First-principles data

According to SCAN+rVV10, Sb on the Pb site (Sb_Pb) in α-PbO2 (1 in 8) (remark: doubtful: it includes the strain energy of another functional's geometry) has a substitution energy E_sub of -2.93 eV. At the r2SCAN level, a neutral Al vacancy in LaPt3Al2 in P6/mmm (36-atom cell) shows an average outward displacement of the defect's nearest neighbors of -0.024 Å and a largest displacement of a host atom of 0.269 Å. At the HSE06 level, a (100)-oriented Zn2TaN3 surface in Cmc21, no. 36 (4.9 Å film) shows a computed min. direct gap of 3.630 eV. According to SevenNet-0 (machine-learned potential), Ba12Sr3P2Te13 in Fmm2, no. 42 (close pair) has a pair interaction energy (negative = attractive) of 0.125 eV.